Simulation summary

r2SCAN+rVV10 gives non-polar orthorhombic Hf$_{0.5}$Zr$_{0.5}$O$_2$ (space group Pbcn) doped with 6.25 cat.% Ce (coherent with the (001) plane of the polar phase at 0% biaxial strain, in its own most stable orientation, one SQS supercell (Hf$_{15}$Zr$_{15}$Ce$_2$O$_{64}$)) a Bader charge of Ce (average) of 2.44 e, a Bader charge of Hf (average) of 2.74 e, a Bader charge of Zr (average) of 2.70 e and a Bader charge of O (average) of -1.35 e.